Task: estimate the PET-OMat-S (machine-learned potential) result for Rb<sub>2</sub>NaInBr<sub>4</sub> (space group P2/m, no. 10).
Answer: formation energy per atom -1.5 eV atom⁻¹

Task: estimate the r2SCAN result for Mg3Y3CuSi2 (space group P-62m).
Answer: formation energy per atom -0.6 eV atom⁻¹